Simulation summary

ScInN₂ (C2/m, no. 12) by mBJ -> CBM effective mass 0.91 mₑ
PbSiP₂ (P3m1, no. 156), at a pressure of 2 GPa by PBE+D3(BJ) -> a-axis lattice constant 3.678 Å, unit cell dimension c 8.213 Å, calculated density 5.130 g/cm^3, mean nearest-neighbor separation 2.333 Å, shortest P nearest-neighbour distance 2.197 Å, maximum first-shell P–neighbour separation r_max 2.323 Å
TaMoSe₄ (P6̄m2, no. 187), -1.2% axial strain in the [11̄00] direction by PBE+D3(BJ) -> strain averaged over the two transverse directions 0.248 %
InGaAs₂ (P3m1, no. 156), +1.5% biaxial (112̄0) strain at constant perpendicular cell length by PET-MAD-S 1.6 (machine-learned potential) (remark: without LO-TO splitting) -> maximum zone-center phonon frequency (no LO-TO splitting) 232 cm^-1
Sb8Se3S (P3m1), on the lattice of Bi8Se3S by LDA -> calculated E_gap 0.0 eV
ReMn₂Si (Fm3̄m, no. 225) by PET-OMat-S (machine-learned potential) (remark: without LO-TO splitting) -> maximum zone-center phonon frequency (no LO-TO splitting) 305 cm^-1
WMoS2Se2 (Pm) by r2SCAN+rVV10 (remark: doubtful: it includes the strain energy of another functional's geometry) -> formation energy from the elements -0.8 eV per atom
tetragonal CsAuI₃, +2.4% biaxial (100) strain at constant perpendicular cell length by HSE06@PBE -> calculated E_gap 1.3 eV; vs experimental value: unstrained CsAuI3 (mixed-valence double perovskite, I4/mmm): band gap = 1.31 eV (direct)
PtAg₃ (Cmmm, no. 65), cell parameters taken from CoAg₃ by PBEsol -> N(E) within ~0.2 eV of EF 0.321 states/eV per atom, mean carrier speed at the Fermi energy 9.671 10⁵ m/s
Ta₂NbGe₃ (P3̄m1, no. 164) by PBEsol -> C33 202.7 GPa, C44 129.7 GPa, isotropic Poisson ratio (VRH) 0.317, vL (polycrystal) 4.879 km s⁻¹, polycrystalline shear wave velocity 2.528 km s⁻¹, Debye temperature from elastic wave velocities 324.1 K
BaSrZr₂O₆ (I4̄2m, no. 121) by rigid-ion Morse (force field) -> lowest ω_opt(Γ) (< 0 if imaginary) 27.77 cm^-1
BaAg₂Pb (R3̄m, no. 166), -1% axial strain in the [0001] direction by PBEsol -> strain averaged over the two transverse directions 0.152 %
PdCoNi₆ (P4/mmm, no. 123) by PBE -> N(E) within ~0.2 eV of EF 1.408 states/eV per atom, spin polarization P close to the Fermi level -74.39 %, maximum local spin moment 1.877 μ_B
cubic SrTiO3 (Pm-3m) by PBE -> lowest ω_opt(Γ) (< 0 if imaginary) -131.0 cm^-1, one-third of the trace of the high-frequency dielectric tensor 6.336, mean long-wavelength refractive index 2.517, Δn (ne − no) 0.000; vs experimental value: electronic permittivity = 6.2 (square of refractive index), refractive index = 2.38 (cubic perovskite, single crystal, n0); SrTiO3 (phase not stated): size of the birefringence = 0.0024 (single crystal, fully 18O-substituted, approximate low-temperature maximum, under 1.40 kV/cm along [110], rotating analyzer)
Hf₂S₂SeTe (P3m1, no. 156) by PBE+D3(BJ) -> a-axis lattice constant 3.678 Å, unit cell dimension c 12.21 Å, calculated density 7.289 g/cm^3, mean nearest-neighbor separation 2.633 Å
PtNiGe (Pm), -1% uniaxial strain along [001] by PBEsol -> N(E) within ~0.2 eV of EF 0.274 states/eV per atom, total energy per atom referenced to zero strain 0.517 meV per atom, uniaxial stress σ (positive in tension) -0.899 GPa